Simulation summary

Compound  Case  Theory  Remark  Result
a-SiCN:H with 39 at.% H (modeled as Si36N22C28H54)  reaction Si-N + H2O → Si-OH + H-N of one molecule with one Si-N bond, local geometry of one site picked for a low-energy final state: 1.79 Å bond from the attacked Si (4 N ligands) to the leaving N (bound to 3 Si, angles to the bond 112° and 127°)  r2SCAN+rVV10  the glass is a bond-switching model  ZPE(pre-reaction complex) − ZPE(free molecule) − ZPE(empty glass) 0.10 eV; zero-point energy correction to the transition-state energy relative to the free gas and the empty glass 0.01 eV; ZPE correction to the reaction energy (from the gas-phase molecule and pristine glass) 0.11 eV
Si27C18O45H54 model of porous organosilicate glass (SiCOH) with two methyls for every three silicon atoms  reaction Si-O + HBr → Si-Br + H-O of one molecule with one Si-O bond, single site chosen for low product energy, bond length: 1.63 Å, attacked Si coordination: 3 O + 1 C, leaving O coordination: 2 Si, bond angle at that O: 151°  r2SCAN+rVV10  the glass is a bond-switching model  ZPE(pre-reaction complex) − ZPE(free molecule) − ZPE(empty glass) 0.05 eV; ZPE correction to the reaction energy (from the gas-phase molecule and pristine glass) 0.13 eV
amorphous Si2N2O  reaction Si-O + NH3 → Si-NH2 + H-O of one molecule with one Si-O bond, at one 1.63 Å bond picked for a low transition state, with the attacked Si bonded to 3 O and 1 N, and the leaving O to 2 Si at an angle of 120° to the bond  r2SCAN+rVV10  a learned potential made the glass  ZPE(pre-reaction complex) − ZPE(free molecule) − ZPE(empty glass) 0.15 eV
phosphosilicate glass with one P to eight Si (modelled as Si32P4O74)  reaction Si-O + H2O → Si-OH + H-O of one molecule with one Si-O bond, at one 1.62 Å bond picked as typical, with the attacked Si bonded to 4 O, and the leaving O to 2 Si at an angle of 148° to the bond  r2SCAN+rVV10  the glass is a bond-switching model  ZPE(pre-reaction complex) − ZPE(free molecule) − ZPE(empty glass) 0.10 eV; zero-point energy correction to the transition-state energy relative to the free gas and the empty glass 0.02 eV; ZPE correction to the reaction energy (from the gas-phase molecule and pristine glass) 0.10 eV
hydrogenated amorphous silicon nitride (a-SiN:H, 20 at.% H, Si44N62H26 supercell)  reaction Si-H + HBr → Si-Br + H2 of one molecule with one Si-H bond, one typical site, r(Si–H) = 1.47 Å, CN of attacked Si = 1 H + 3 N, CN of leaving H = 1 Si  r2SCAN+rVV10  the glass is a bond-switching model  ZPE(pre-reaction complex) − ZPE(free molecule) − ZPE(empty glass) 0.06 eV; ZPE correction to the reaction energy (relative to the free gas and the empty glass, by-product removed to the gas phase) -0.11 eV
amorphous SiBCN with 8% H (modelled as Si28B24N54C8H10)  reaction B-N + H2O → B-OH + H-N of one molecule with one B-N bond, at one 1.45 Å bond picked for a low transition state, with the attacked B bonded to 3 N, and the leaving N to 1 H and 2 B at angles of 104° and 118° to the bond  r2SCAN+rVV10  the glass is a bond-switching model; other bonds change too; this glass's gap and easiest reactions may be those of defects  ZPE(pre-reaction complex) − ZPE(free molecule) − ZPE(empty glass) 0.15 eV